First-principles data

Compound, Space group, Case, Theory, Remark, Result
ScAl7N8, Cm, "Ta on Sc's site, an ordered alloy, with the pure elements as reservoirs", r2SCAN with HSE06 band edges, not checked against measurements, formation energy with Fermi level in mid gap 1.74 eV; most stable charge with Fermi level in mid gap 2 e
"freestanding HfO2 membrane with (-111) faces and 6 cation layers, derived from the monoclinic P21/c polymorph", -, "2×1 cell, bare, doped with 2 Al for Hf and 1 O vacancy per 87 Å² cell, dopants in the outermost cation layer", r2SCAN on r2SCAN+rVV10 geometries, the same calculation in r2SCAN+rVV10 missed its lab check, segregation energy from the film's middle (negative if favorable) -0.920 eV per Al
gas-phase reaction InMe2(OiPr) + H2O → InMe(OH)(OiPr) + CH4, -, -, ωB97M-V//PBE0-D3(BJ), not checked against measurements, reaction enthalpy at 298 K -52.6 kJ/mol; Gibbs energy of reaction at 298 K and 1 bar -47 kJ/mol; Gibbs energy of reaction at 500 K and 1 bar -44 kJ/mol; Gibbs energy of reaction at 700 K and 1 bar -41 kJ/mol
Si(001)–SiO2 interface model 3, -, O atom (bonded to 2 Si at 1.60 Å with an angle of 162°; 3.2 Å from the defect's centre; 2.2 Å into the amorphous SiO2 from the interface) at a Si dangling bond (backed by three Si) with added F (charge 0; 0.1 Å into the Si from the interface) in a stack, r2SCAN ΔSCF on HSE06 geometries, atoms' shifts narrowly missed their lab check; one small model of the interface, core-level O 1s binding-energy shift (relative to the same atom without the defect) -0.09 eV
organosilicate glass (SiCOH) with CH2 as a quarter of its bridges (modelled as Si32C16O48H32), -, "reaction Si-O + NH3 → Si-NH2 + H-O of one molecule with one Si-O bond, at one 1.64 Å bond picked as typical, with the attacked Si bonded to 2 O and 2 C, and the leaving O to 2 Si at an angle of 131° to the bond", PBE0-D3(BJ) on r2SCAN+rVV10 geometries, "barely checked against measurements; the glass is a bond-switching model; probably about 0.2 eV too low, to judge by coupled cluster on molecules", transition-state energy (relative to the free gas and the empty glass) 2.05 eV; activation barrier (from the molecule's lowest state beside the bond) 2.32 eV
titanium diboride, #191, W(i) center, RPBE on r2SCAN geometries, not checked against measurements; may not be converged with the cell's size; it pushes an atom of Ti off its site, solution energy (against bulk W) 12.75 eV
magnesium monoxide, #225, "Ca(Mg) center, neutral, 1e20 defects/cm³", PBEsol (partly with r2SCAN force constants) + T-matrix and Boltzmann transport, the same calculation in r2SCAN missed its lab check, mean phonon-defect scattering rate from the force-constant change alone (2 THz) 0.084 ns⁻¹; mean phonon-defect scattering rate from the force-constant change alone (3 THz) 0.43 ns⁻¹; mean phonon-defect scattering rate from the force-constant change alone (4 THz) 1.5 ns⁻¹; mean phonon-defect scattering rate from the force-constant change alone (6 THz) 8.3 ns⁻¹; mean phonon-defect scattering rate from the force-constant change alone (8 THz) 40 ns⁻¹; mean phonon-defect scattering rate from the force-constant change alone (12 THz) 120 ns⁻¹
ZnF2(110), -, "ligand transfer F* + AlCl(CH3)2 → Cl* + AlF(CH3)2, which hands Cl to a top Zn atom (originally bonded to 5 F), 1.65 nm² cell", r2SCAN+rVV10, not checked against measurements, "adsorption energy before reaction (negative if bound) -2.22 eV; reaction energy (from the separated reactants to the adsorbed products, before desorption) -1.90 eV; reaction energy (from the separated reactants to the separated products, in the surface's lowest form found) -0.47 eV"
gaseous AlMe2(OEt), -, name: ethoxodimethylaluminium, CCSD(T)//ωB97X-D3(BJ), not checked against measurements, vertical ionization energy 9.88 eV; adiabatic ionization energy 9.05 eV
perovskite SrTiO3 with 1 Mg for Ti and 2 La for Sr in 4 formula units, -, "lowest arrangement found, stress-free, space group P1, pseudocubic axes a ≤ b ≤ c, single domain at 0 K and fixed strain", r2SCAN+rVV10 with PBEsol's Born charges and ε∞, "this method missed its lab check; the cell is polar, so this may be a frozen ferroelectric's response; omits the quantum motion that keeps real SrTiO3 non-polar", mean static permittivity 90.7; static permittivity along a 79.4; static permittivity along b 57.0; static permittivity along c 136
zinc blende SiGe, -, "Va(Si)–H(i), an ordered alloy, charge +1, atom: Si with 4 Ge at 2.40 to 2.44 Å, 3.8 Å from the defect", r2SCAN ΔSCF, "such values missed their lab check; one k-point can split like atoms by about 0.3 eV; the frozen core may make Si's shifts 10 to 20% too large; less sure, as charge may have moved towards the hole", core-level Si 2p binding-energy shift (relative to the perfect crystal) 0.18 eV; final-state (screening) part of the Si 2p shift (relative to the perfect crystal) -0.08 eV
"hydroxylated monoclinic ZrO2(-111), with 4.5 bridging OH per nm²", -, "reaction O-H* + Hf(NMe2)4 → O-Hf(NMe2)3* + HNMe2 (Hf(NMe2)4 = tetrakis(dimethylamido)hafnium) at a full inhibitor layer of acetylacetone (enol) (bound by Hacac + OH* → C5H7O2* + H2O; 3.0 per nm²), less one molecule per cell,, 1.33 nm² cell, gas at 10 Pa", transition-state theory on r2SCAN+rVV10, "not checked against measurements; from a constrained structure, not a true saddle; the reference layer relaxed to a lower form; with estimated vibrations", log10 of the prefactor of the reaction from the adsorbed state in s⁻¹ (250 °C) 7.1
gas-phase reaction WCl3(NMe2)3 → WCl3(NMe2)2 + NMe2, -, -, PBE0-D3(BJ), not checked against measurements, bond dissociation enthalpy at 298 K 186.9 kJ/mol; reaction entropy at 298 K and 1 bar 208 J/(mol K)
pentatitanium trisilicide, #193, "Li(Ti) center, the lowest of the inequivalent sites", r²SCAN, not checked against measurements, solution energy (against bulk Li and bulk Ti) 1.54 eV
a-InGaZnO (In:Ga:Zn = 2:1:1), -, "In atom (neighbours O at 2.16, 2.17, 2.20, 2.21, 2.28 and 2.29 Å; nearest metal Zn at 3.09 Å; 4.8 Å from the defect) at an O vacancy (charge +1; the missing O was bonded to 1 Ga and 2 Zn; nearest metals Ga at 1.8 Å, Zn at 2.0 Å, Zn at 2.8 Å, Zn at 3.0 Å and Zn at 3.3 Å)", HSE06 on r2SCAN geometries, not checked against measurements; a learned potential made the glass; this method's Ga and In couplings were 30 to 70% too small in two measured radicals; the isotropic part lacks core polarization; this form is never the stable one in HSE06, isotropic ¹¹⁵In hyperfine coupling 26.7 MHz; principal ¹¹⁵In hyperfine value (smallest in size) 25.1 MHz; principal ¹¹⁵In hyperfine value (middle in size) 25.4 MHz; principal ¹¹⁵In hyperfine value (largest in size) 29.6 MHz
gas-phase dissociation PhNHMe⁺ → C7H8N⁺ (SMILES C[N]c1ccccc1) + H, -, parent molecule: N-methylaniline, ωB97M-V//ωB97X-D3(BJ), not checked against measurements, dissociation energy at 0 K 4.07 eV
"monoclinic (P21/c) HfO2 with Y on 12.5% of the cation sites and compensating vacancies on 3.12% of the O sites, with the dopants clustered on neighbouring sites", -, "stress-free, Hf28Y4O62 cell", r2SCAN+rVV10, -, mean Born effective charge of Y 3.86 e; mean Born effective charge of Hf 5.06 e; mean Born effective charge of O -2.54 e
zinc blende boron monophosphide, #216, "F(P) center, charge +1, 1 unpaired electron, F relaxed off the site, no free-carrier scattering, 1e20 defects/cm³, 300 K, relaxation-time approximation", HSE06 (partly with r2SCAN force constants) + T-matrix and Boltzmann transport, "the same calculation in r2SCAN missed its lab check on dopants that give free carriers; leaves out scattering by the defect's spin or reorientation; from a small supercell, whose images affect the defect strongly", phonon frequency (below which 50% of the heat is carried) 2.7 THz; phonon mean free path (below which 50% of the heat is carried) 700 nm
isolated neutral Fe–Kr diatomic system, -, "lowest electronic state found, spin-unrestricted", scalar-relativistic r2SCAN, -, expectation value of S² (1.2 Å apart) 2.01; expectation value of S² (1.3 Å apart) 2.01; expectation value of S² (1.4 Å apart) 2.01; expectation value of S² (1.5 Å apart) 2.01; expectation value of S² (1.6 Å apart) 2.02; expectation value of S² (1.8 Å apart) 6.02
a-InGaZnO (In:Ga:Zn = 10:1:1), -, "O atom (bonded to 4 In; 2.77 Å from the defect) at an O vacancy holding one H (charge -1; as H on metal; the missing O was bonded to 3 In; nearest metals Ga at 1.6 Å, In at 2.1 Å, In at 2.1 Å, In at 2.2 Å and In at 3.9 Å)", r²SCAN, "not checked against measurements; a learned potential made the glass; it may ionize in a larger cell; metals trap two of the electrons, and in HSE06 such forms are almost never as stable as charge +1; without the cell's charged background, about 0.2 eV higher per unit of positive charge; with the core hole its sign may differ", initial-state O 1s binding-energy shift (relative to its element's mean in the defect-free film) 0.07 eV; initial-state O 1s binding-energy shift (relative to the same atom without the defect) -0.19 eV
A-lanthanum(III) oxide, -, "Va(O) center, charge -1, spin 1/2, on the O site with 6 La at a mean 2.73 Å, about C3v symmetry, nucleus: O with 4 La at 2.35 to 2.45 Å, 4.63 Å from the atom with the most spin, mean of 3 alike", HSE, this charge is never the stable one; the defect's images may have set the spin's place, isotropic ¹⁷O hyperfine coupling a -1.89 MHz; axial ¹⁷O hyperfine coupling b (A∥ = a + 2b) -0.21 MHz; quadrupole coupling eQVzz/h of ¹⁷O -0.47 MHz; field-gradient asymmetry η 0.51; net spin on the atom (in its Voronoi cell) 0.003 electrons
acid hydrolysis of the Si–N bond in the silicon nitride cluster model Si(OH)3-NHSi(OH)3 by H3O⁺ in aqueous solution, -, "3 further explicit waters, etchant at 1 mol/L, associative path", ωB97M-V/C-PCM//B3LYP-D4, this method missed its lab check, "Gibbs energy of the reactant complex relative to the separated reactants (25 °C) 15.4 kJ/mol; Gibbs energy of the first transition state relative to the separated reactants (Si-O forms, 25 °C) 29.1 kJ/mol; Gibbs energy of the intermediate relative to the separated reactants (adduct, 25 °C) 17.4 kJ/mol; Gibbs energy of the second transition state relative to the separated reactants (Si-N breaks and H transfer, 25 °C) 31.3 kJ/mol; Gibbs energy of the product complex relative to the separated reactants (25 °C) -44.2 kJ/mol"
a-InGaZnO (In:Ga:Zn = 3:1:1), -, "O atom (bonded to 1 In and 3 Zn; 3.16 Å from the defect) at interstitial H (charge -1; as a hydroxyl; nearest metals In at 2.5 Å, Zn at 2.7 Å, In at 2.7 Å, In at 2.8 Å and In at 3.1 Å)", r²SCAN, "not checked against measurements; a learned potential made the glass; it may ionize in a larger cell; metals trap two of the electrons, and in HSE06 such forms are almost never as stable as charge +1; includes a lasting rearrangement of the glass; without the cell's charged background, about 0.2 eV higher per unit of positive charge; with the core hole its sign may differ", initial-state O 1s binding-energy shift (relative to its element's mean in the defect-free film) -0.35 eV; initial-state O 1s binding-energy shift (relative to the same atom without the defect) -0.30 eV
second intermediate in the aqueous cleavage of the Si-O bond of Si(OH)2F-OSiH3 (a cluster model of SiO2) by HF with acetic acid, -, "3 further explicit waters, etchant at 1 mol/L, its parts already together, associative path; at this point: adduct", ωB97M-V/SMD//B3LYP-D4, -, Si-O Wiberg bond order (bond to the leaving group) 0.38; intrinsic atomic orbital charge on the central Si 1.98 e; intrinsic atomic orbital charge on the leaving O -0.86 e
the reactant complex of the gas-phase reaction Ru(cyclo[CHCHCHCHN])(EtCp) + Si(OH)4 → Ru(OSi(OH)3)(EtCp) + cyclo[CHCHCHCHNH], -, "singlet; second reactant: a molecular model of a silanol, in a model with no Si-H; surface modeled: silica", r2SCAN-D4//ωB97X-D3(BJ), not checked against measurements, enthalpy at 298 K relative to the separated reactants -49.8 kJ/mol
2H-aluminium nitride, -, "C(i) center, charge -2", GGA-PBEsol, "from a small supercell, whose images affect the defect strongly", distance from C to N (the nearest N) 1.52 Å; stretching force constant between C and N (the nearest N) 19.6 eV/Å²; distance from C to Al (the nearest Al) 1.81 Å; stretching force constant between C and Al (the nearest Al) 20.6 eV/Å²; distance from C to Al (the 2nd to 3rd nearest Al) 1.91 Å; stretching force constant between C and Al (the 2nd to 3rd nearest Al) 12.0 eV/Å²
a-InGaZnO (In:Ga:Zn = 1:1:2), -, "O atom (neighbours Zn at 1.87 Å (which has 4 O), Zn at 1.92 Å (4 O), In at 2.12 Å (5 O); 3.22 Å from the defect) at an O vacancy (charge +2; the missing O was bonded to 1 In, 1 Ga and 2 Zn; nearest metals Zn at 2.4 Å, Zn at 2.4 Å, Ga at 2.6 Å, Zn at 3.3 Å and Ga at 3.4 Å)", r²SCAN, such values missed their lab check; a learned potential made the glass; includes a lasting rearrangement of the glass, quadrupole coupling C_Q of ¹⁷O -2.43 MHz; field-gradient asymmetry η 0.73
isolated neutral P–Ar diatomic system, -, "lowest electronic state found, relative to the separate atoms", scalar-relativistic PBE0, not checked against measurements, interaction energy (2.8 Å apart) 0.327 eV; interaction energy (3 Å apart) 0.169 eV; interaction energy (3.25 Å apart) 0.070 eV; interaction energy (3.5 Å apart) 0.025 eV
the reaction CCHCHCHCCHCHC* → CHCHCHC* + CCHCHC* on Rh(111) precovered with 6.0 O per nm², -, 1.01 nm² cell, RPBE//rev-vdW-DF2, "the layer rearranges into a higher form than its reference, and a lower one may exist", "reverse activation barrier from the separately adsorbed products 0.80 eV; energy of the transition state less that on the clean surface, both relative to the gas 1.63 eV"
HCO(a) → CO(a) + H(a) on the Pt(111) facet, -, -, RPBE//rev-vdW-DF2, not checked against measurements, reaction energy (each species adsorbed separately) -0.85 eV
aqueous-phase deprotonation [Ga(NH2OH)(H2O)5]³⁺ → [Ga(NH2OH)(OH)(H2O)4]²⁺ + H⁺, -, "ligand, in any protonation state: hydroxylamine", ωB97M-V/SMD//B3LYP-D4 with no outer waters and a literature proton hydration energy, this method missed its lab check; the method's mean absolute error on like measurements is 4.1 log units, pKa at 25 °C -4.6; standard Gibbs energy of reaction at 25 °C -26.0 kJ/mol
vapor-phase NbO(OH)2 splitting into neutral NbO(OH) and OH fragments, -, -, ωB97M-V//ωB97X-D3(BJ), not checked against measurements, bond dissociation energy at 0 K 5.33 eV